Simulation summary

ZnO, C interstitial defect, +1 charge state with 1 unpaired e⁻
functional: GGA-PBEsol
remark: from a small supercell, whose images affect the defect strongly; rough, as an atom is too loosely held to be harmonic
on-site force constant of C along the softest direction: 3.8 eV/Å²
intermediate principal value of the onsite force-constant tensor Φ_ii of the carbon atom: 11.3 eV/Å²
maximum principal value of the onsite force-constant tensor Φ_ii of the carbon atom: 71.7 eV/Å²